methylated amorphous SiO2 with 2.8 Si-CH3/nm² and 1.4 OH/nm² (model of SiOCH), reaction O-H* + Ru(cymene)(chd) → O-Ru(cymene)(chd·H)* (Ru(cymene)(chd) = (1,3-cyclohexadiene)(p-cymene)ruthenium) at a full inhibitor layer of acetic acid (bound by AcOH + OH* → C2H3O2* + H2O; 0.7 per nm²), 1.45 nm² cell, gas at 10 Pa by transition-state theory on HSE06-D3(BJ)//r²SCAN+rVV10 (remark: not checked against measurements; from a constrained structure, not a true saddle; one patch of a glass that a learned potential made; the slab may have a lower form; with estimated vibrations) -> Arrhenius activation energy referenced to the adsorbed state at 250 °C 2.10 eV, log10 of the forward rate constant from the adsorbed state (s⁻¹) at 250 °C -8.4, log10(k_−1/s⁻¹) for the reverse step at 250 °C -0.1, log10(r_fwd / s⁻¹) per site at 250 °C, reverse reaction neglected -15.8